First-principles data

r²SCAN+rVV10 run on orthorhombic RbPb₂LaCl₈ [Pmmm, No. 47] finished: shortest Pb–Cl distance = 2.84 angstrom, shortest La–Cl distance = 2.89 angstrom, shortest Rb–Cl distance = 3.15 angstrom
r2SCAN meta-GGA run on NaCa3RhO6 [R-3c] finished: shortest Rh–O distance = 1.97 angstrom, shortest Na–O distance = 2.32 angstrom, shortest Ca–O distance = 2.38 angstrom
r2SCAN meta-GGA run on hexagonal GdRu₃B₂ [P6/mmm, No. 191] finished: shortest Ru–B distance = 2.19 angstrom, Gd–Gd nearest-neighbor distance = 3.02 angstrom
r²SCAN+rVV10 run on monoclinic RbCeGaSe₄ [P2₁/m, No. 11] finished: shortest Ga–Se distance = 2.36 angstrom, shortest Ce–Se distance = 2.85 angstrom, shortest Rb–Se distance = 3.31 angstrom
r²SCAN+U run on rhombohedral Tl₂FeTiO₆ [R3, No. 146] finished: shortest Ti–O distance = 1.89 angstrom, shortest Fe–O distance = 2.00 angstrom, shortest Tl–O distance = 2.19 angstrom
r2SCAN meta-GGA run on rhombohedral V₇Ir₆ [R-3m, No. 166] finished: V–V nearest-neighbor distance = 2.14 angstrom, shortest V–Ir distance = 2.48 angstrom
r²SCAN+rVV10 run on trigonal K₃H₂I [P-3m1, No. 164] finished: shortest K–H distance = 2.93 angstrom, shortest K–I distance = 3.40 angstrom
r2SCAN meta-GGA run on monoclinic La₄Ni₂Au₅ [P2/m, No. 10] finished: Ni–Ni nearest-neighbor distance = 2.36 angstrom, shortest Ni–Au distance = 2.62 angstrom, Au–Au nearest-neighbor distance = 2.87 angstrom, shortest La–Ni distance = 2.93 angstrom
r2SCAN meta-GGA run on orthorhombic NaSrAlF₆ [Pna2₁, No. 33] finished: shortest Al–F distance = 1.79 angstrom, shortest Na–F distance = 2.23 angstrom, shortest Sr–F distance = 2.45 angstrom
r2SCAN meta-GGA run on tetragonal Sc₃Mg₂ [P4/mmm, No. 123] finished: shortest Sc–Mg distance = 3.11 angstrom, Sc–Sc nearest-neighbor distance = 3.21 angstrom
r²SCAN+rVV10 run on triclinic C₁₇H₁₇N₃O₃ [P-1, No. 2] finished: shortest H–N distance = 1.03 angstrom, shortest C–H distance = 1.08 angstrom, shortest C–O distance = 1.23 angstrom, shortest C–N distance = 1.28 angstrom, C–C nearest-neighbor distance = 1.38 angstrom
r2SCAN meta-GGA run on tetragonal Sc₂MgSn [P4/mmm, No. 123] finished: shortest Sc–Mg distance = 3.14 angstrom, shortest Sc–Sn distance = 3.14 angstrom
r2SCAN meta-GGA run on Fe3Sb [Fm-3m] finished: Fe–Fe nearest-neighbor distance = 2.60 angstrom, shortest Fe–Sb distance = 2.60 angstrom
r2SCAN meta-GGA run on monoclinic Ni₂ZnP₂ [C2/m, No. 12] finished: P–P nearest-neighbor distance = 2.22 angstrom, shortest Ni–P distance = 2.26 angstrom, shortest Ni–Zn distance = 2.56 angstrom
r2SCAN meta-GGA run on orthorhombic Y₂ZnGa₃ [Pmm2, No. 25] finished: shortest Zn–Ga distance = 2.46 angstrom, Ga–Ga nearest-neighbor distance = 2.50 angstrom, shortest Y–Ga distance = 3.10 angstrom
r2SCAN meta-GGA run on tetragonal LaZn₂Al₂ [I4/mmm, No. 139] finished: shortest Zn–Al distance = 2.57 angstrom, shortest La–Al distance = 3.33 angstrom